rev-vdW-DF2 gives BI2/Cu(111) (remark: some starts fell apart, so it may be short-lived) a shortest bond from adsorbate I to surface Cu of 2.75 Å, a shortest bond from adsorbate B to surface Cu of 2.08 Å and a longest I-B bond length within the adsorbate of 2.29 Å.